Simulation summary

According to r2SCAN, intermetallic Mg$_{3}$Ag$_{7}$Ga$_{2}$ [I4/mmm] has a V$_{zz}$(Ga) of 1.63 ×10²¹ V/m², a η of the EFG at Ga of 0.00, a magnitude of the Ga quadrupole coupling constant of 6.76 MHz and a highest-frequency Ga NQR line of 3.38 MHz.